First-principles data

We ran r2SCAN-D4//ωB97X-D3(BJ) on the gas-phase oxidative addition Ir(hfac)(CO)2 + Si2H6 -> Ir(SiH3)2(hfac)(CO)2 (hfac = hexafluoroacetylacetonate) (hfac: hexafluoroacetylacetonate) (remark: the same calculation in ωB97M-V missed its lab check on transition metals' reaction enthalpies) and found that its reaction enthalpy at 298 K is -66.7 kJ/mol. We ran r2SCAN-D4//ωB97X-D3(BJ) on the gas-phase abstraction Cu(P(CH3)3)Cp + O → Cu(P(CH2)(CH3)2)Cp + OH (remark: the same calculation in ωB97M-V missed its lab check on transition metals' reaction enthalpies) and found that its reaction enthalpy at 298 K is -39.2 kJ/mol.